Simulation summary

In<sub>2</sub>NaAsSe<sub>2</sub> (I-4m2, no. 119)
functional: r²SCAN+rVV10
minimum anti-site pair energy: 1.33 eV

Ba3Al2N4 (Pnna)
functional: r²SCAN
modulus of rigidity (G): 35 GPa
Young's modulus (Y): 92 GPa

C<sub>4</sub>H<sub>4</sub>N<sub>2</sub>S<sub>2</sub> (P2<sub>1</sub>/c, no. 14)
functional: the study of doping limits (r²SCAN+rVV10, against HSE06's band edges)
E<sub>C</sub> − E<sub>F</sub> at the n-type doping limit: 0.67 eV
Fermi-level limit for hole doping, measured upward from the top of the valence band: 1.32 eV

InPd<sub>2</sub>Ce (P6<sub>3</sub>/mmc, no. 194)
functional: r²SCAN
bulk modulus K: 90 GPa

As2O3 (P21), interstitial Cl
functional: the study of a defect (r²SCAN+rVV10, against HSE06's band edges, with one trapped carrier's self-interaction removed)
energy of formation of the defect with the Fermi energy at the gap centre, in the growth limit that favours it: 1.09 eV
ΔE<sub>f</sub> of the interstitial (E<sub>F</sub> at mid-gap, μ of the pure element): -0.11 eV

AuSc<sub>2</sub>(201) surface (Pnma, no. 62)
functional: r²SCAN
surface energy per unit area: 1.49 J m⁻²

Pt<sub>4</sub>Rh<sub>5</sub> (I4/mmm, no. 139)
functional: r²SCAN
cell volume per atom: 14.5 Å^3/atom

ScAsO<sub>3</sub>(11-20) surface (R3m, no. 160)
functional: r²SCAN
surface energy per unit area: 1.05 J m⁻²

Ag8MnSn3Te4S8 (Fmm2), (010) surface
functional: r²SCAN+rVV10
surface energy per unit area: 0.41 J m⁻²

AlMg<sub>2</sub>CuSe<sub>4</sub> (I-42m, no. 121)
functional: derived from a search for surface states (r²SCAN)
remark: may differ on a face or cut of like energy
surface band gap as a percentage of the bulk gap at the semi-local level: 99 %

magnesium hexafluorogermanate (R-3, no. 148)
functional: r²SCAN
heat of formation: -3.14 eV/atom

HfSiAs (P4/nmm, no. 129)
functional: r²SCAN
remark: with most of the surface rearranged
elongation of the equilibrium crystal shape: 1
flatness of the equilibrium crystal habit: 1.59
percentage area of the main crystallographic form in the equilibrium habit: 34.7 %
average surface energy γ<sub>avg</sub> of the Wulff particle: 1.20 J m⁻²
E<sub>f</sub> of a 5 nm nanoparticle: -0.571 eV/atom
Wulff crystal sphericity: 0.90

Zr3Ge2 (P4/mbm)
functional: r²SCAN+rVV10
bulk modulus K: 133 GPa

Heusler SnHfCo<sub>2</sub> (Fm-3m, no. 225)
functional: r²SCAN
mass per unit volume: 11.45 g/cc
E<sub>compound</sub> − E<sub>competing</sub> phases: -59 meV per atom
E<sub>coh</sub> per atom: 5.16 eV/atom
density of states at the Fermi level: 0.18 per eV per atom
measured: density = 11.56 g/cm³ (AlCu2Mn type, X-ray density)

Mn3Fe13 (Amm2)
functional: r²SCAN
modulus of rigidity (G): 64 GPa
Young's modulus (Y): 165 GPa

AlTcZr<sub>2</sub> (Fm-3m, no. 225)
functional: r²SCAN
cell volume per atom: 18.6 Å^3/atom